Simulation summary

surface reaction CH$_{3}$CO_ads → CH$_{2}$CO_ads + H_ads on single-crystal Co(0001)
functional: rev-vdW-DF2
C-H separation at the saddle point for the dissociating bond: 1.55 Å
magnitude of the imaginary frequency at the transition state in the rigid-slab approximation: 922 1/cm
transition-state net Bader charge of the adsorbate: -0.70 e
ΔZPE‡ (forward): -0.15 eV

surface reaction CH$_{3}$C(O)O_ads → CH$_{2}$C(O)O_ads + H_ads on single-crystal Cu(111)
functional: rev-vdW-DF2
C-H separation at the saddle point for the dissociating bond: 1.78 Å
magnitude of the imaginary frequency at the transition state in the rigid-slab approximation: 779 1/cm
transition-state net Bader charge of the adsorbate: -0.95 e
ΔZPE‡ (forward): -0.20 eV

step in which adsorbed CCHCHC and adsorbed O react to give adsorbed CCHCC and adsorbed OH on Rh(211)
functional: rev-vdW-DF2
remark: the barrier may be too low, as DFT didn't follow the whole path
C-H separation at the saddle point for the dissociating bond: 1.87 Å
TS H···O distance (bond formation): 1.02 Å
magnitude of the imaginary frequency at the transition state in the rigid-slab approximation: 32 1/cm
transition-state net Bader charge of the adsorbate: -1.19 e
ΔZPE‡ (forward): -0.06 eV

the reaction C2H2* → CHC* + H* on Mo(110)
functional: rev-vdW-DF2
C-H separation at the saddle point for the dissociating bond: 1.69 Å
magnitude of the imaginary frequency at the transition state in the rigid-slab approximation: 1006 1/cm
transition-state net Bader charge of the adsorbate: -1.33 e
ΔZPE‡ (forward): -0.17 eV

reaction Ru(cymene)(chd)* → Ru(cyclo[C(C(CH3)2)CHCHC(CH3)CHCH])(chd)* + H* on Ru(0001) precovered with 10.1 H per nm², 1.59 nm² cell, chd: 1,3-cyclohexadiene, cymene: p-cymene
functional: rev-vdW-DF2
remark: the search may have missed a lower arrangement of the layer
C-H separation at the saddle point for the dissociating bond: 1.52 Å
magnitude of the imaginary frequency at the transition state in the rigid-slab approximation: 824 1/cm
transition-state net Bader charge of the adsorbate: -0.14 e
ΔZPE‡ (forward): -0.14 eV

the reaction CH2CHC* → CHCHC* + H* on Si-terminated PtSi(011) (axes b < a < c)
functional: rev-vdW-DF2
C-H separation at the saddle point for the dissociating bond: 1.68 Å
magnitude of the imaginary frequency at the transition state in the rigid-slab approximation: 717 1/cm
transition-state net Bader charge of the adsorbate: -1.55 e
ΔZPE‡ (forward): -0.18 eV

the reaction dmbd* → CH3C(CH2)C(CH2)CH2* + H* on Al-terminated RuAl(100), dmbd: 2,3-dimethylbutadiene
functional: rev-vdW-DF2
C-H separation at the saddle point for the dissociating bond: 1.63 Å
magnitude of the imaginary frequency at the transition state in the rigid-slab approximation: 1238 1/cm
transition-state net Bader charge of the adsorbate: -2.09 e
ΔZPE‡ (forward): -0.19 eV

*CH$_{3}$CHCH → *CH$_{3}$CHC + *H on the Al/Co-terminated CoAl(110) facet
functional: rev-vdW-DF2
C-H separation at the saddle point for the dissociating bond: 1.56 Å
magnitude of the imaginary frequency at the transition state in the rigid-slab approximation: 653 1/cm
transition-state net Bader charge of the adsorbate: -0.78 e
ΔZPE‡ (forward): -0.13 eV

reaction Ti(CH3CH(CH2)CH3)Br3* → Ti(CH3C(CH2)CH3)Br3* + H* on Al-terminated γ-TiAl(110)
functional: rev-vdW-DF2
remark: further bonds break past the saddle
C-H separation at the saddle point for the dissociating bond: 1.50 Å
magnitude of the imaginary frequency at the transition state in the rigid-slab approximation: 485 1/cm
transition-state net Bader charge of the adsorbate: -1.41 e
ΔZPE‡ (forward): -0.13 eV

the reaction CH3CHCHC* → CH2CHCHC* + H* on Al-terminated Al3Ti(110)
functional: rev-vdW-DF2
C-H separation at the saddle point for the dissociating bond: 1.60 Å
magnitude of the imaginary frequency at the transition state in the rigid-slab approximation: 1104 1/cm
transition-state net Bader charge of the adsorbate: -2.65 e
ΔZPE‡ (forward): -0.14 eV

the reaction CH3N(CH)CH2* → CH3N(C)CH2* + H* on Ni-terminated δ-Ni2Si(100) (axes b < a < c)
functional: rev-vdW-DF2
C-H separation at the saddle point for the dissociating bond: 1.67 Å
magnitude of the imaginary frequency at the transition state in the rigid-slab approximation: 620 1/cm
transition-state net Bader charge of the adsorbate: -0.43 e
ΔZPE‡ (forward): -0.17 eV

*CH$_{2}$CHCHC → *CHCHCHC + *H on the N/Ti-terminated TiN(100) facet
functional: rev-vdW-DF2
C-H separation at the saddle point for the dissociating bond: 1.49 Å
magnitude of the imaginary frequency at the transition state in the rigid-slab approximation: 1106 1/cm
transition-state net Bader charge of the adsorbate: -0.39 e
ΔZPE‡ (forward): -0.13 eV

*CH$_{2}$OH → *CHOH + *H on Al$_{3}$Ta(110) (Al-terminated)
functional: rev-vdW-DF2
C-H separation at the saddle point for the dissociating bond: 1.68 Å
magnitude of the imaginary frequency at the transition state in the rigid-slab approximation: 832 1/cm
transition-state net Bader charge of the adsorbate: -1.67 e
ΔZPE‡ (forward): -0.18 eV

surface reaction CCHCHCHC(C)O_ads → CCHCHCC(C)O_ads + H_ads on single-crystal Ir(211)
functional: rev-vdW-DF2
C-H separation at the saddle point for the dissociating bond: 1.43 Å
magnitude of the imaginary frequency at the transition state in the rigid-slab approximation: 785 1/cm
transition-state net Bader charge of the adsorbate: -0.83 e
ΔZPE‡ (forward): -0.15 eV

*CHOH → *COH + *H on the Ni/Si-terminated NiSi(111) facet
functional: rev-vdW-DF2
C-H separation at the saddle point for the dissociating bond: 1.71 Å
magnitude of the imaginary frequency at the transition state in the rigid-slab approximation: 976 1/cm
transition-state net Bader charge of the adsorbate: -1.53 e
ΔZPE‡ (forward): -0.16 eV

the reaction CH3N* → CH2N* + H* on Al/Ir-terminated IrAl(110)
functional: rev-vdW-DF2
C-H separation at the saddle point for the dissociating bond: 1.40 Å
magnitude of the imaginary frequency at the transition state in the rigid-slab approximation: 564 1/cm
transition-state net Bader charge of the adsorbate: -1.07 e
ΔZPE‡ (forward): -0.14 eV